Computed values

[r2SCAN meta-GGA] Ca-Y-Sn compound CaYSn₂ (space group P4/mmm), La-for-Y substitution, 25% La doping: near-Fermi-level density of states (DOS, window half-width ≈ 0.4 eV) = 0.550 states/eV per atom
[DFT-LDA] Mo-Ir-Co compound Mo₂IrCo (space group P4/mmm): calculated bandgap = 0.00 eV
[HSE06 hybrid DFT] Cs₂PdS₂ (cesium palladium sulfide) (space group Immm), (010) facet, 14.7-Å-thick slab: calculated bandgap = 1.80 eV
[GAM] ScInS₃ (scandium indium sulfide) (space group Cc), Cl-for-S substitution (next to 2 In and 1 Sc), site fraction 1/18: calculated largest energy gap near the Fermi level = 1.752 eV, calculated energy gap between occupied and unoccupied states = 0.000 eV
[r2SCAN meta-GGA] WO₃ (tungsten oxide) (space group P4̄2₁m), Fe-for-W substitution, site fraction 1/8: a-axis length = 7.483 angstrom, lattice parameter c = 3.906 angstrom, avg. dopant–NN distance (6 neighbors) = 1.846 angstrom, change in cell volume per atom = -1.980 %
[r2SCAN meta-GGA] Fe₆BSi₂ (space group P31m), neutral Fe-site vacancy (14-fold site), pure-element reservoirs, 27-atom supercell: formation energy = 1.97 eV
[HSE06 hybrid DFT] PbScIO₆(112̄0) surface (space group P312), 10.7-Å-thick slab: electron affinity χ = 4.45 eV
[HSE06 hybrid DFT] Ti-Mo-Al compound TiMo₃Al₁₂ (space group Cm), W-for-Mo substitution (site 1 of 3), site fraction 1/6: substitution energy E_sub = 0.62 eV
[r2SCAN meta-GGA] BaPdSn (space group P213), (001) surface, 10.6 Å film: calculated bandgap = 0.00 eV
[PET-OMat-S (machine-learned potential)] KMg4Sb3 (space group P4/mmm), neutral K vacancy, 32-atom cell, from the pure elements: formation energy = 1.84 eV
[DFT (PBEsol)] Al-Ta-W compound AlTa₂W₅ (space group Pm): V/N = 16.0 A^3/atom
[PET-OMat-S (machine-learned potential)] Mo-Pd compound Mo₂Pd₃ (space group I4/mmm) (remark: without LO-TO splitting): ω_max(Γ) = 215 1/cm
[PET-MAD-S 1.6 (machine-learned potential)] TaFr₂OCl₅ (space group I4mm): second-order elastic constant C44 = 7.62 GPa, isotropic Poisson ratio (VRH) = 0.298, polycrystalline longitudinal sound velocity = 2.225 km s⁻¹, isotropic aggregate V_S = 1.194 km s⁻¹, θ_D from the mean sound velocity = 127.5 K
[LDA (VWN)] Ti (space group C2/m), Ta substituting for Ti (site 1 of 2), 1 in 36: near-Fermi-level density of states (DOS, window half-width ≈ 0.4 eV) = 1.524 states/eV per atom
[DFT (PBEsol)] KRbLi2Te2 (space group P4mm): conduction-band effective mass = 0.24 mₑ
[r2SCAN meta-GGA] FrRb4H5 (space group Immm), (100) surface, 8.5 Å film: calculated bandgap = 2.73 eV